First-principles data

Compound, Case, Theory, Remark, Result
bare TiN(100) surface, "reaction MoO2Cl2 → MoO2Cl2* (between the inhibitors) at a full inhibitor layer of pivalic acid (bound by tBuCOOH → C5H9O2* + ½ H2; 3.9 per nm²), less one molecule per cell,, 1.78 nm² supercell, gas pressure 10 Pa", transition-state theory on rev-vdW-DF2//r²SCAN+rVV10, "not checked against measurements; from a constrained structure, not a true saddle; the top may be a constrained point on the way into the layer; with estimated vibrations", log10(k_rev/s⁻¹) at 400 °C -4.3; log10 of the reactive uptake coefficient at 400 °C -6.2
gas-phase reaction SbH2(NEt2) → SbH3 + EtN=CHMe, -, transition-state theory on CCSD(T)//PBE0-D3(BJ), not checked against measurements, log10 of the high-pressure-limit unimolecular rate constant k∞ in s⁻¹ at 200 °C -16.1; log10 of the high-pressure-limit unimolecular rate constant k∞ in s⁻¹ at 300 °C -10.9; log10 of the high-pressure-limit unimolecular rate constant k∞ in s⁻¹ at 400 °C -7.3